Simulation summary

With r2SCAN+rVV10//rev-vdW-DF2, we obtain for the reaction CH2C* → CH2* + C* on Ir(111) (remark: not checked against measurements) a reaction energy with each species adsorbed separately of 0.63 eV.
Calculations on the reaction CHCH2CHC* → CCH2CHC* + H* on Rh(211) with optB88-vdW//rev-vdW-DF2 (remark: not checked against measurements) yield a reaction energy with each species adsorbed separately of -0.29 eV.
With RPBE//rev-vdW-DF2, we obtain for the reaction Ni(dmap)* → Ni(CH3N(CH3)CH2C(CH3)O)* + H* on Ni-terminated δ-Ni2Si(100) (axes b < a < c) (dmap: 1-dimethylamino-2-propoxide) (remark: this method puts whole depositions too far uphill) a reaction energy with each species adsorbed separately of 0.46 eV.
Calculations on the decomposition of adsorbed SiHOCH(CH₂N(CH₃)₂)(CH₃) to adsorbed 1-dimethylamino-2-propoxide and adsorbed SiH on Cu(111) (dmap: 1-dimethylamino-2-propoxide) with rev-vdW-DF2 (remark: not checked against measurements) yield a reaction energy with each species adsorbed separately of 0.71 eV.
Calculations on the reaction Si-CH3 + H2 → Si-H + CH4 of one molecule with one Si-CH3 bond in OSG (SiCOH) with one methyl group per three Si atoms (modeled as Si₃₀C₁₀O₅₅H₃₀) (single typical site: bond length 1.83 Å, Si under attack with 3 O and 1 C neighbors, departing C with 3 H and 1 Si neighbors and angles to the bond of 109°, 111° and 113°) with r2SCAN on r2SCAN+rVV10 geometries (remark: the same calculation in r2SCAN+rVV10 missed its lab check on reaction energies; the glass is a bond-switching model) yield a reaction energy (relative to the gas-phase molecule and pristine glass, by-product in the gas phase, negative if exothermic) of -0.15 eV.
With HSE06-D3(BJ)//r2SCAN+rVV10, we obtain for the reaction SiH2(g) + H* → SiH3* (insertion in a surface bond) at a surface Si atom on H-passivated Si₀.₇₅Ge₀.₂₅(001)-(2×1) strained to the Si lattice constant (−1.0%) (2.36 nm² supercell) (remark: not checked against measurements; a structure isn't fully relaxed; one random arrangement of the alloy) a reaction energy with the separated reactants as the zero of energy, to the product of -3.04 eV.
With optB88-vdW//rev-vdW-DF2, we obtain for the reaction SiHF2* → SiHF* + F* on W(110) (remark: not checked against measurements) a reaction energy with each species adsorbed separately of -0.05 eV.
Calculations on the reaction Mo(NtBu)2(NMe2)2 → Mo(NtBu)2(NMe2)* + NMe2* (Mo(NtBu)2(NMe2)2 = bis(tert-butylimido)bis(dimethylamido)molybdenum) on clean TiN (100) facet (surface cell area 1.78 nm²) with rev-vdW-DF2//r2SCAN+rVV10 (remark: not checked against measurements) yield a reaction energy to the adsorbed products, relative to the separated reactants of -3.30 eV.
Calculations on CH₂NH₂* → CHNH₂* + H* on the Si-terminated tetragonal MoSi₂(112) surface with optB88-vdW//rev-vdW-DF2 (remark: not checked against measurements; the surface itself rearranges) yield a reaction energy with each species adsorbed separately of 0.30 eV.
With rev-vdW-DF2//r2SCAN+rVV10, we obtain for the etch step (*N)2(*NH)SiBr + HF(g) + H2O(g) → (*N)2SiBrF···*NH2 + H2O(g) (HF adding across the Si-N back bond (to *NH), with H2O as the proton's relay) on β-Si₃N₄(0001) with a mixed termination of 6.0 NH₂ nm⁻² and 6.0 NH nm⁻² (cell area 1.50 nm²) (remark: not checked against measurements; other bonds change too; the product isn't quite the equation's) a net energy change from isolated reactants to isolated products of -1.14 eV, an E(adsorbed products) − E(separated reactants) of -1.67 eV and a desorption energy E_des of the volatile product of 0.53 eV.
With HSE06-D3(BJ)//r2SCAN+rVV10, we obtain for the reaction [C4H11O3P]* + Ru(tmm)(CO)3 → [C4H11O3P]Ru(tmm)(CO)2* + CO (Ru(tmm)(CO)3 = tricarbonyl(trimethylenemethane)ruthenium) at a full inhibitor layer of butylphosphonic acid (bound by BuPO3H2 + OH* → PC4H10O3* + H2O; 3.4 per nm²) on amorphous TiO₂ film surface with an areal OH density of 4.1/nm² (surface cell area 1.46 nm²) (remark: not checked against measurements; one patch of a glass that a learned potential made) a reaction energy to the adsorbed products, relative to the separated reactants of 0.63 eV.
Calculations on the dissociation of adsorbed NHN into adsorbed N₂ and H on Mo(110) with rev-vdW-DF2 (remark: not checked against measurements) yield a reaction energy with each species adsorbed separately of -0.38 eV.
With rev-vdW-DF2, we obtain for the dissociation of adsorbed AlF₃ into adsorbed AlF₂ and F on the Al/Ir-terminated IrAl(110) surface (remark: this method puts whole depositions too far uphill) a reaction energy with each species adsorbed separately of 0.69 eV.
Calculations on CH₃CH* -> CH₃C* + H* on γ-TiAl(110) with Al termination with rev-vdW-DF2 (remark: not checked against measurements) yield a reaction energy with each species adsorbed separately of -0.39 eV.
Calculations on the reaction O-H* + HfCl4 → O-HfCl3* + HCl at a full inhibitor layer of aniline (bound by aniline + OH* → C6H6N* + H2O; 2.3 per nm²), less one molecule per cell, on monoclinic ZrO₂(1̄11), hydroxylated (4.5 bridging OH per nm²) (surface cell area 1.33 nm²) with rev-vdW-DF2//r2SCAN+rVV10 (remark: not checked against measurements; the separated products may be too high) yield an E(separated products) − E(separated reactants) of -1.49 eV.
Calculations on the reaction Co(iPr-amd)2* + H* → Co(iPr-amd)* + HiPr-amd* on Si-terminated CoSi2(111) (HiPr-amd: N,N'-diisopropylacetamidine, iPr-amd: N,N'-diisopropylacetamidinate) with rev-vdW-DF2 (remark: this method puts whole depositions too far uphill) yield a reaction energy with each species adsorbed separately of -2.46 eV.